Computed values

Compound; Symmetry; Method; Result
Gd2O2(CO3); Cmcm; DFT (r2SCAN); "c-axis hole effective mass 1.2 m0; hole effective mass along the b axis 2.2 m0; hole effective mass along the a axis 4.0 m0"
Cu1 F5 In1; C2/c, monoclinic; r²SCAN+U; "2p-projected electron count per F site in the occupied bands 5.6; mean energy of the filled fluorine 2p states measured from the valence band edge -2.64 eV"
F8 Pb2 Ru1; C2/m, monoclinic; DFT (r2SCAN); "conduction-band density-of-states effective mass 25 m0; Nc at 300 K 3.2e+21 cm^-3; separation between the lowest conduction band and the next one of the same spin 0.00 eV; hole effective mass 6.3 m0; DOS effective mass m*_DOS (holes) 6.4 m0; effective density of states in the valence band at 300 K 4.1e+20 cm^-3"
Co2 F6 Fe1; P42/mnm, tetragonal; r²SCAN+U; compression modulus 115 GPa